We ran DFT-r2SCAN on La2Ni4Ge3Sb [P-4m2] and found that its ρλ figure of merit along the worst transport axis is 25.8 ×10⁻¹⁶ Ω m². We ran DFT-r2SCAN on AgTi4Se8 [R-3m] and found that its ρλ figure of merit along the worst transport axis is 470 ×10⁻¹⁶ Ω m² and its current spin polarization is 77 %. We ran DFT-r2SCAN on ScNi2RhB [P4/mmm] and found that its ρλ figure of merit along the worst transport axis is 12.8 ×10⁻¹⁶ Ω m². We ran DFT-r2SCAN on CrMnAl2 [P4mm] and found that its ρλ figure of merit along the worst transport axis is 51.8 ×10⁻¹⁶ Ω m² and its current spin polarization is 26 %. When CaCu2P2 [I4/mmm] is calculated with DFT-r2SCAN, the ρλ figure of merit along the worst transport axis is 33.8 ×10⁻¹⁶ Ω m². We ran DFT-r2SCAN on Sr2Zn4Sn3Bi [P-4m2] and found that its ρλ figure of merit along the worst transport axis is 187 ×10⁻¹⁶ Ω m². We ran DFT-r2SCAN on HfTi2TaN4 [P2/m] and found that its ρλ figure of merit along the worst transport axis is 7.35 ×10⁻¹⁶ Ω m². When Ca2AgAu [Pmc21] is calculated with DFT-r2SCAN, the ρλ figure of merit along the worst transport axis is 25.2 ×10⁻¹⁶ Ω m². When MgZr5Ru6 [Immm] is calculated with DFT-r2SCAN, the ρλ figure of merit along the worst transport axis is 19.2 ×10⁻¹⁶ Ω m². We ran DFT-r2SCAN on SrPt2Al5 [Immm] and found that its ρλ figure of merit along the worst transport axis is 22.0 ×10⁻¹⁶ Ω m². When BiSnSe3 [P21/m] is calculated with r2SCAN+rVV10, the ρλ figure of merit along the worst transport axis is 125 ×10⁻¹⁶ Ω m². We ran DFT-r2SCAN on CuAu6Ge [I4/mmm] and found that its ρλ figure of merit along the worst transport axis is 15.8 ×10⁻¹⁶ Ω m². When Hf5Rh6In [Immm] is calculated with DFT-r2SCAN, the ρλ figure of merit along the worst transport axis is 26.1 ×10⁻¹⁶ Ω m². We ran DFT-r2SCAN on FePd6Ag [P4/mmm] and found that its ρλ figure of merit along the worst transport axis is 10.5 ×10⁻¹⁶ Ω m² and its current spin polarization is 36 %. When NbVMn2 [P4/mmm] is calculated with DFT-r2SCAN, the ρλ figure of merit along the worst transport axis is 9.25 ×10⁻¹⁶ Ω m² and the current spin polarization is 7 %. When VNi6Rh2 [C2/m] is calculated with DFT-r2SCAN, the ρλ figure of merit along the worst transport axis is 12.5 ×10⁻¹⁶ Ω m² and the current spin polarization is -5 %. When TiRhPdAu [Pmmm] is calculated with DFT-r2SCAN, the ρλ figure of merit along the worst transport axis is 44.7 ×10⁻¹⁶ Ω m². We ran DFT-r2SCAN on NbRhGa [P63/mmc] and found that its ρλ figure of merit along the worst transport axis is 15.2 ×10⁻¹⁶ Ω m². When La3Cu7Si4 [C2/m] is calculated with DFT-r2SCAN, the ρλ figure of merit along the worst transport axis is 47.4 ×10⁻¹⁶ Ω m². When Cu4Zn3Al [I4/mmm] is calculated with DFT-r2SCAN, the ρλ figure of merit along the worst transport axis is 10.7 ×10⁻¹⁶ Ω m². When NbW7 [P4/mmm] is calculated with DFT-r2SCAN, the ρλ figure of merit along the worst transport axis is 13.5 ×10⁻¹⁶ Ω m². We ran DFT-r2SCAN on La4Pt3Sn [Pmm2] and found that its ρλ figure of merit along the worst transport axis is 69.6 ×10⁻¹⁶ Ω m². We ran DFT-r2SCAN on LaAu2InAl [P4/nmm] and found that its ρλ figure of merit along the worst transport axis is 18.1 ×10⁻¹⁶ Ω m². We ran DFT-r2SCAN on Sr2Mg3Si4 [C2/m] and found that its ρλ figure of merit along the worst transport axis is 83.6 ×10⁻¹⁶ Ω m².